Computed values

- bare anatase TiO2(101), recoil ejection of O from the surface, outward normal impulse on an outermost oxygen atom bound to the surface via 2 titanium neighbors, recoil energy 9.947 eV, one trajectory in a 1.16 nm² simulation cell at 0 K: r²SCAN molecular dynamics force on oxygen directed back towards the surface at 70.17 fs 0.33 eV/Å
- pristine amorphous Al2O3 surface, recoil ejection of O from the surface, outward normal impulse on an outermost oxygen atom bound to the surface via 2 aluminum neighbors, recoil energy 11.21 eV, one trajectory in a 1.11 nm² simulation cell at 0 K: r²SCAN molecular dynamics (remark: a learned potential made the glass) force on oxygen directed back towards the surface at 4.73 fs 4.76 eV/Å, force on oxygen directed back towards the surface at 10.04 fs 6.02 eV/Å, force on oxygen directed back towards the surface at 15.4 fs 4.55 eV/Å, force on oxygen directed back towards the surface at 23.35 fs 1.77 eV/Å, force on oxygen directed back towards the surface at 32.5 fs 1.46 eV/Å, force on oxygen directed back towards the surface at 44.69 fs 0.96 eV/Å